DFT results

Crystal; Symmetry; System; Method; Remark; Result
GaN (wurtzite), Be content 8.33% and Hf content 8.33% of cation sites; -; 0 GPa, Ga40Be4Hf4N48 quasirandom supercell, single configuration, one polar domain; PBEsol; not checked against measurements; "stiffness coefficient C11 319 GPa; stiffness coefficient C12 127 GPa; stiffness coefficient C13 104 GPa; stiffness coefficient C33 332 GPa; stiffness coefficient C44 83 GPa"
amorphous mixed oxide of indium, gallium and zinc in the atomic proportions 2:1:2; -; "Zn atom (neighbours O at 1.92, 1.96 and 1.97 Å; H at 1.87 Å; nearest metal In at 2.96 Å; 1.87 Å from the defect) at an O vacancy holding one H (charge +1; as H on metal; the missing O was bonded to 2 In and 1 Zn; nearest metals In at 2.0 Å, Zn at 2.1 Å, In at 2.1 Å, Zn at 2.9 Å and Ga at 3.6 Å)"; HSE06 on r2SCAN geometries; "such values missed their lab check; a learned potential made the glass"; "zinc-67 quadrupolar coupling C_Q 27.2 MHz; EFG asymmetry parameter η 0.21"
clean Cu(111) surface after addition of 9.1 Cl/nm²; -; recoil ejection of Cl from the surface, Cl recoil perpendicular to and away from the surface, outermost site, 3 Cl–Cu surface bonds, cell area 0.66 nm², 0 K; r2SCAN molecular dynamics; not checked against measurements; "estimated kinetic energy remaining in the outward motion of Cl once free of the surface, given a recoil of 3.021 eV 0.15 eV; estimated kinetic energy remaining in the outward motion of Cl once free of the surface, given a recoil of 4.025 eV 1.20 eV"
zinc-blende GaP; F-43m; Tc on Ga's site, charge -1, spin 1/2, about C3v symmetry, nucleus: P with 1 Tc at 2.29 Å and 3 Ga at 2.34 to 2.37 Å, 2.29 Å from the atom with the most spin, mean of 3 alike; HSE06; -; "Voronoi atomic spin population ρ 0.026 electrons; integrated s spin density inside the atomic PAW sphere -0.002 electrons; N_p↑ − N_p↓ in the atom's PAW sphere -0.011 electrons; atomic d spin population ρ_d (PAW sphere) 0.010 electrons"
low-density a-InGaZnO4 model with ρ = 5.24 g·cm⁻³; -; "O atom (neighbours Ga at 1.85 Å (which has 4 O), Zn at 1.96 Å (3 O), Ga at 1.97 Å (5 O); 3.08 Å from the defect) at an O vacancy holding one H (charge 0; as H on metal; the missing O was bonded to 2 In and 2 Zn; nearest metals In at 2.0 Å, Zn at 2.2 Å, Zn at 2.2 Å, In at 2.2 Å and Ga at 2.7 Å)"; LAK on r2SCAN geometries; "not checked against measurements; a learned potential made the glass; it may ionize in a larger cell; this form is never the stable one in HSE06"; "contact hyperfine parameter for O-17 -75.2 MHz; principal ¹⁷O hyperfine coupling constant of smallest magnitude -64.1 MHz; ¹⁷O HFC tensor principal value of intermediate magnitude -64.3 MHz; largest-magnitude principal component of the oxygen-17 hyperfine interaction -97.2 MHz"
(2×1) Ge(100) with H on every dimer atom, one each, plus 0.8 adsorbed HCl per nm²; -; 1.28 nm² surface cell; HSE06//r2SCAN+rVV10; "a rebuilt layer, which a real surface needn't reach; r2SCAN+rVV10 missed its lab check on level shifts"; vacuum level offset between the modified and unmodified surfaces (modified minus unmodified), referenced to the bulk-like region of the slab 0.32 eV
gas-phase ion-pair formation e⁻ + PtHMe(cod) → PtHMe⁻ + cod⁺ + e⁻; -; cod: 1,5-cyclooctadiene; ωB97M-V//ωB97X-D3(BJ); not checked against measurements; 0 K thermochemical limit for the reaction 10.20 eV
ZB GaAs; -; Be substitutional on Ga adjacent to an As vacancy defect, charge +1, spin 1/2, about Cs symmetry, nucleus: Ga with 3 As at 2.45 to 2.46 Å, with the most spin; PBEsol on HSE06 geometries; this charge is never the stable one; Voronoi atomic spin population ρ 0.337 electrons
lone V ad-atom on Al(111); -; -; r2SCAN+rVV10; this method missed its lab check on metal adatoms; E_ad, free-atom reference (negative for exothermic adsorption) -2.748 eV
intermediate of the gas-phase silylation Ti(N(CH3)2)4 + SiH2Cl2 → Ti(N(CH3)2)3(SiHCl2) + HN(CH3)2; -; singlet electronic state, Ti still bonded to N and H newly bonded to N, no other reacting bonds present; ωB97X-D3(BJ); -; "r(H–N) for the bond made in the reaction 1.08 Å; hydrogen-nitrogen bond order from Mayer analysis for the bond that the reaction forms 0.71"
SiH3Cl* → SiH3* + Cl* over Si-terminated NbSi2(10-12) in the presence of 7.8 CH3O per nm²; -; surface cell area 1.53 nm²; harmonic transition-state theory on r2SCAN+rVV10//rev-vdW-DF2; "the same calculation in rev-vdW-DF2 missed its lab check on clean surfaces' barriers; the surface itself rearranges; an adsorbed state may be short-lived; it may split as it lands; the saddle has no imaginary mode on a rigid slab; the layer rearranges into a higher form than its reference, and a lower one may exist; the barrier may be too low, as DFT didn't follow the whole path"; "log₁₀ of the forward rate constant k_f (s⁻¹) at 200 °C -9.8; log₁₀ of the forward rate constant k_f (s⁻¹) at 300 °C -6.4; log₁₀ of the forward rate constant k_f (s⁻¹) at 400 °C -4.0"
Si0.5Ge0.5(100)-(2×1), with one Cl on each dimer atom; -; etch step H(g) → H (on its neighbour Si), with the surface's Si-Si parted (the first reaction of H• near the Si-Si back bond of (*Ge)(*GeCl)(*Si)SiCl), 1.22 nm² surface cell; HSE06-D3(BJ)//r2SCAN+rVV10; "this method missed its lab check on barriers; a lower path may exist; another bond may react more easily; one random arrangement of the alloy; semilocal DFT tends to lower or remove radicals' barriers; the saddle may be that of another motion"; "reaction barrier with respect to the adsorbed reactant 0.06 eV; E_TS − E_separated reactants 0.03 eV; E_a,rev 0.98 eV; overall activation barrier (maximum energy increase from any state to a subsequent one) 0.06 eV"
aqueous conversion of [Ce(C2H4NO2)3(H2O)3] (tricapped trigonal prismatic, doublet, ligand bound by 3 amine N and 3 carboxyl O) to [Ce(C2H4NO2)3(H2O)] (capped trigonal prismatic, doublet, ligand bound by 3 amine N and 3 carboxyl O); -; "balanced by liquid water; ligand, in any protonation state: glycinate"; LC-ωPBE-D3(BJ)/SMD//B3LYP-D4 with no outer waters; not checked against measurements; standard free energy change ΔG° at 25 °C -4.6 kJ/mol
amorphous mixed oxide of indium, gallium and zinc in the atomic proportions 2:1:1; -; O atom (bonded to 2 In, 1 Ga and 1 Zn at 1.87 to 2.36 Å), quenched, defect-free, sample ID 8; r2SCAN with semicore states; "such values missed their lab check; a learned potential made the glass"; ¹⁷O quadrupole coupling C_Q (eQV_zz/h) -2.42 MHz
amorphous In-Ga-Zn oxide (In:Ga:Zn = 10:1:1); -; "O atom (neighbours In at 2.08 Å (which has 5 O), In at 2.19 Å (5 O), In at 2.22 Å (4 O), In at 2.43 Å (5 O); 3.19 Å from the defect) at an O vacancy (charge +1; the missing O was bonded to 2 In and 1 Ga; nearest metals In at 1.8 Å, In at 2.2 Å, Ga at 2.8 Å, In at 3.2 Å and In at 3.5 Å)"; HSE06 on r2SCAN geometries; "a learned potential made the glass; it may ionize in a larger cell; this form is never the stable one in HSE06"; "local s spin magnetization inside the PAW sphere 0.007 electrons; n_p↑ − n_p↓ within the atomic PAW sphere 0.077 electrons"
amorphous mixed oxide of indium, gallium and zinc in the atomic proportions 1:2:1; -; "O atom (bonded to 1 In and 2 Ga; to 1 In, 2 Ga and 1 Zn without the defect; 2.64 Å from the defect) at an O vacancy (charge +2; the missing O was bonded to 2 In, 1 Ga and 1 Zn; nearest metals In at 2.3 Å, In at 2.5 Å, Ga at 2.5 Å, Zn at 2.5 Å and In at 3.3 Å)"; r2SCAN; "not checked against measurements; a learned potential made the glass; without the cell's charged background, about 0.2 eV higher per unit of positive charge; with the core hole its sign may differ"; "O 1s binding energy shift without final-state effects, relative to the O average in the defect-free film 0.99 eV; O 1s BE shift (initial state only, same atom, defective minus pristine) 0.37 eV"
sapphire (Al2O3); -; Ga substitutional on Al adjacent to a Mg substitutional on Al, charge 0, spin 1/2, about C1 symmetry, nucleus: Al with 6 O at 1.83 to 2.00 Å, 1.95 Å from the atom with the most spin; PBEsol on HSE06 geometries; the isotropic part lacks core polarization; "a_iso(²⁷Al) -10.7 MHz; ²⁷Al anisotropic hyperfine constant b (A∥ = a + 2b) 0.47 MHz"
the reaction AlH3F* + RuF4* → RuHF4* + AlH2F* on Al/Ru-terminated RuAl(110); -; -; RPBE//rev-vdW-DF2; this method puts whole depositions too far uphill; reaction energy at infinite separation of the adsorbed species -0.51 eV
OH-terminated anatase TiO2(001) (4.7 terminal OH nm⁻²); -; "C atom (in C12H30N3Ti; bonded to 2 H, N and C; one of 6 alike) of the adsorbed product of the step O-H* + Ti(NEt2)4 → O-Ti(NEt2)3* + HNEt2, surface concentration Γ = 0.78 nm⁻²"; HSE06 ΔSCF on r2SCAN+rVV10 geometries; "not checked against measurements; the real surface's full reconstruction is left out; the product may have lower forms"; core-level C 1s binding-energy shift (relative to C bonded to 2 H, N and C in gaseous Ti(NEt2)4) -0.03 eV
Ni2Al3; P-3m1; Br trapped at a vacancy of Ni, Br next to 7 Al, including the vacancy's formation, Br taken from Br2 gas, removed Ni referred to the pure element; PBEsol on rescaled r2SCAN geometries; not checked against measurements; "solution energy without ZPE correction 3.57 eV; solution energy including r2SCAN zero-point energy 3.59 eV"
monoclinic ZrO2; No. 14; Os substitutional on Zr, charge -2, atom: O with 3 Zr at 2.07 to 2.13 Å, 2.9 Å from the defect; r2SCAN ΔSCF; such values missed their lab check; "O 1s core-level shift relative to the same site in the perfect crystal -0.97 eV; O 1s XPS chemical shift vs. the mean of all oxygen sites in the defect-free crystal -0.74 eV; O 1s initial-state CLS vs. the equivalent site in defect-free bulk -0.90 eV; screening contribution to the O 1s binding-energy shift with respect to the corresponding site in the pristine crystal -0.07 eV"
the aqueous oxidation of the Si-Ge bond of SiH2-Ge on an edge of a ten-atom cage cut from silicon and capped with H, as on a (100) face, with Si elsewhere (a cluster model of SiGe) by peracetic acid; -; 3 further explicit waters, etchant at 1 mol/L, one-step oxidation; ωB97M-V/SMD//B3LYP-D4; "this method missed its lab check; a structure keeps a stray imaginary mode"; Gibbs energy of the transition state relative to the separated reactants (Ge-O forms, Si-O forms, Si-Ge breaks, O-O breaks and H transfer, 25 °C) 116.5 kJ/mol
Ti(N(CH3)2)3Cp adsorbed on Si-terminated C54-TiSi2(111) precovered with 7.7 CH3 per nm²; -; surface cell area 1.82 nm²; rev-vdW-DF2; "this method missed its lab check on clean surfaces; it binds differently on the clean surface"; ΔE_ads relative to the clean surface (positive = weaker adsorption) 0.60 eV
F-modified a-HfO2 (O → 2 F, 10.0 per nm²), initially bare; -; recoil ejection of HfF from the surface, outward-normal kick to the whole HfF group incl. shared ligands, 3 Hf-O, 2 Hf-F and 1 F-Hf bonds to the surface, Hf 3.39 Å below the highest atom, 1.19 nm² cell, 0 K, one trajectory, 18.36 eV recoil; r2SCAN molecular dynamics; "may be off, as the trajectory didn't conserve energy well; a learned potential made the glass"; "ΔE_pot at 129.86 fs 9.85 eV; ΔE_pot at 157.31 fs 9.99 eV; ΔE_pot at 187.69 fs 9.91 eV; ΔE_pot at 219.02 fs 10.77 eV; ΔE_pot at 255.69 fs 10.09 eV; ΔE_pot at 296.16 fs 10.84 eV"